Computed values

BEEF-vdW on rescaled rev-vdW-DF2 geometries run on Sc-doped Nb(110) (one substitutional Sc in the topmost layer) (remark: the same calculation in rev-vdW-DF2 missed its lab check on pure metals) finished: substitutional energy of Sc at the Nb site (μ_Sc and μ_Nb from the pure solids) = -0.33 eV, ΔE_seg (this site minus the equivalent site at 4.6 Å depth) = -0.93 eV
r2SCAN on HSE06 geometries run on m-HfO2, complex of substitutional Ta on the Hf site and substitutional N on the O site, charge -1, spin 1/2, on the O site with 4 Hf at a mean 2.20 Å, about C1 symmetry, nucleus: O with 2 Hf at 2.01 to 2.14 Å and 1 Ta at 2.05 Å, 2.05 Å from the atom with the most spin (remark: in a test radical the isotropic part was over 25% off the all-electron value) finished: isotropic hyperfine parameter a for ¹⁷O = -0.72 MHz, ¹⁷O anisotropic hfi parameter (A∥ − a)/2 = -3.73 MHz
BEEF-vdW on rev-vdW-DF2 geometries run on bare hex-La2O3(0001), ordered monolayer of the amine C10H6F17N (R-NH2 → RNH2*, R = 1H,1H,2H,2H-perfluorodecyl), areal density 2.49 nm⁻², 1-molecule supercell (remark: not checked against measurements) finished: reaction energy per molecule relative to the uncoated surface and gas-phase molecules (negative = favorable) = -1.28 eV
HSE06 ΔSCF on r2SCAN geometries run on α-quartz SiO2 in P3221, Sn on Si's site next to interstitial Na, charge +1, atom: Sn with 4 O at 1.91 to 1.94 Å, part of the defect (remark: such values missed their lab check, which had only other elements) finished: Sn 3d core-level binding energy shift relative to substitutional Sn on the Si site in charge state 0 = 0.95 eV
harmonic transition-state theory on RPBE//rev-vdW-DF2 run on the reaction SiClI2* → SiI2* + Cl* on Ni/Si-terminated NiSi(010) (axes b < a < c) finished: base-10 logarithm of the forward reaction rate constant in s⁻¹ at 200 °C = 8.7, base-10 logarithm of the forward reaction rate constant in s⁻¹ at 300 °C = 9.4, base-10 logarithm of the forward reaction rate constant in s⁻¹ at 400 °C = 9.9, log₁₀(k_−1/s⁻¹), reverse step, per site with θ = 1 for each reacting adsorbate, T = 300 °C = 2.8
HSE06-D3(BJ)//r2SCAN+rVV10 with a ωB97M-V cluster correction run on β-Si3N4(0001) with 6.0 F and 6.0 NH per nm², etch step (*N)SiF3 + HF(g) + NH3(g) → *NH + NH3(g) + SiF4(g) (HF breaking the last Si-N back bond, with NH3 as the proton's relay; once the site has reacted with 2 HF), 1.50 nm² cell (remark: not checked against measurements) finished: coadsorption energy E_coads of both reactant molecules (negative = bound) = -1.12 eV, ΔE (separated reactants → separated products) = -0.75 eV, relative energy of the adsorbed product state (separated reactants = 0) = -1.49 eV, total desorption energy of the two gaseous products = 0.74 eV
DFT (LDA) run on wz-AlN:Zn,Hf with 16.7% Zn and 16.7% Hf as percentages of all cation sites, (0001) film, in-plane biaxial strain +2%, a single quasi-random Al32Zn8Hf8N48 configuration, best (lowest) unconstrained path found for reversing P in 48 f.u. (remark: not checked against measurements) finished: polarization switching barrier = 64.3 meV per formula unit
DD-PBE0 on HSE06 geometries run on wurtzite AlN in P63mc, Li on Al's site next to Li on Al's site, charge -1, spin 1/2, about C1 symmetry, nucleus: Al with 4 N at 1.85 to 1.95 Å, 1.95 Å from the atom with the most spin (remark: the ground state is unsure; the isotropic part lacks core polarization) finished: ²⁷Al isotropic hyperfine coupling constant = -8.82 MHz, axial part b of the aluminum-27 hyperfine interaction (A∥ = A_iso + 2b) = 1.95 MHz